{"compound": "Ge4Se3S", "space_group": "P-1, no. 2", "system": "N on the S site (NS), ordered alloy", "method": "HSE", "closest nitrogen–germanium distance, charge state 0 [Å]": 1.87, "N dopant offset from the lattice site at q = 0 [Å]": 0.42, "closest nitrogen–germanium distance, charge state -1 [Å]": 1.92, "N dopant offset from the lattice site at q = -1 [Å]": 0.39}